Mn-decorated Σ3(111)/[1-10] coherent twin GB in fcc-Cu, 1.51 solute atoms/nm²
functional: PBEsol
remark: the same calculation in r2SCAN missed its lab check; the solute's site lies off the boundary plane
energy change on moving the solute from its most stable bulk Cu site to the most stable segregation site (negative if bound): 0.02 eV